DFT results

| Crystal | Space group | System | experiment | Functional | Remark | Result |
|---|---|---|---|---|---|---|
| alpha-FeSO<sub>4</sub> | - | - | ordered moment = 4.1 μB (orthorhombic, for Fe, 4.2 K) | HSE03 | - | largest spin moment on one atom 3.722 μB |
| MoCrS4 | P-6m2 | +1.2% biaxial strain in the (0001) plane | - | r2SCAN+rVV10 | doubtful: the gap is so narrow that the bands may be crossed or inverted | theoretical smallest direct gap 0.669 eV |
| Ca1 S1 Sr1 Te1 | R3m | [0001] axis strained uniaxially by +1% | - | DFT (PBE) | - | energy relative to the unstrained cell 0.448 meV/atom; uniaxial stress, positive in tension 0.571 GPa |
| Br1 Li1 | - | sheet | - | PBE+D4 | - | electron affinity 1.9 eV |
| Ga2NP | P3m1 | - | - | DFT (PBE) | - | formation energy -0.2 eV/atom |
| Al4 Mg1 S8 Zn1 | F-43m | - | - | MACE-MPA-0 (machine-learned potential) | - | shear modulus (Hill average) 40.43 GPa; Young's modulus (Hill average) 105.6 GPa; elastic constant C11 122.4 GPa; elastic constant C12 74.57 GPa; elastic constant C44 57.44 GPa; Poisson's ratio (Hill average) 0.306 |
| N1 Ti1 W1 | P3m1 | - | - | DFT (PBEsol) | - | volume 12 Å³/atom |
| La2NiSiSe6 | P4/mmm | on the lattice of La2NiSiS6 | - | DFT (r2SCAN) | - | density of states within about 0.2 eV of the Fermi level 0.340 states/eV per atom |
| In3Na5O4 | Pmm2 | -1% uniaxial strain along [010] | - | revPBE | - | density of states within about 0.4 eV of the Fermi level 0.124 states/eV per atom; energy relative to the unstrained cell 0.222 meV/atom; uniaxial stress, positive in tension -0.384 GPa |
| Mg1 O2 Zn1 | Cm | [010] axis strained uniaxially by -1.2% | Mg0.5Zn0.5O (alloy): band gap = 4.5 eV (film) | DFT (PBE) | - | theoretical band gap 1.8 eV |
| RbNiSnO4 | Pnma | - | - | PBE+U | - | formation energy -1.5 eV/atom |
| GeSi4C5 | P3m1 | +1% biaxial strain in the (0001) plane, other dimensions held | - | DFT (PBEsol) | - | mean distance to the nearest neighbour 1.900 Å; shortest distance from C to its first shell of neighbours 1.889 Å; longest distance from C to its first shell of neighbours 1.993 Å |